Calculated properties

Pt3Ni3Cd2 (space group Pmmm, orthorhombic) was studied in LDA, where its density of states N(E) averaged over approximately EF ± 0.2 eV equals 1.063 states/eV per atom, its spin polarization near the Fermi level equals -28.93 % and its highest spin moment of any atom equals 0.471 μ_B.
Ti4FeNi3 (space group P4/mmm, tetragonal) was studied in SevenNet-0 (machine-learned potential), where its single-crystal elastic constant C44 equals 31.52 GPa, its Poisson's ratio from the Hill-averaged bulk and shear moduli equals 0.426, its longitudinal wave velocity of the polycrystalline aggregate equals 5.794 km/s, its shear sound speed (polycrystalline) equals 2.081 km/s and its θD^el equals 296.1 K.